Calculated properties

compound & space group & functional & result \\
\hline
ZrCoPdAl & F-43m & DFT-r2SCAN & avg. Bader charge (Zr) 1.58 e; avg. Bader charge (Co) -0.86 e; avg. Bader charge (Pd) -1.81 e; avg. Bader charge (Al) 1.10 e \\
Ca6CuAu3 & P2_1/m & DFT-r2SCAN & avg. Bader charge (Ca) 1.29 e; avg. Bader charge (Cu) -1.63 e; avg. Bader charge (Au) -2.03 e \\
Y4RhPd3 & Pmm2 & DFT-r2SCAN & avg. Bader charge (Y) 1.64 e; avg. Bader charge (Rh) -1.78 e; avg. Bader charge (Pd) -1.59 e \\
ScZn2Ga & P4/mmm & DFT-r2SCAN & avg. Bader charge (Sc) 1.44 e; avg. Bader charge (Zn) -0.38 e; avg. Bader charge (Ga) -0.68 e \\
CsRbKH3 & P21/m & r2SCAN+rVV10 & avg. Bader charge (Cs) 0.75 e; avg. Bader charge (Rb) 0.77 e; avg. Bader charge (K) 0.77 e; avg. Bader charge (H) -0.77 e \\
Pt3InSb2 & Cmcm & DFT-r2SCAN & avg. Bader charge (Pt) -0.78 e; avg. Bader charge (In) 0.89 e; avg. Bader charge (Sb) 0.72 e \\
Sr2Pt4Sn3Ge & P-4m2 & DFT-r2SCAN & avg. Bader charge (Sr) 1.45 e; avg. Bader charge (Pt) -1.20 e; avg. Bader charge (Sn) 0.57 e; avg. Bader charge (Ge) 0.20 e \\
M'-LuTaO4 & - & DFT-r2SCAN & avg. Bader charge (Lu) 2.28 e; avg. Bader charge (Ta) 2.99 e; avg. Bader charge (O) -1.32 e \\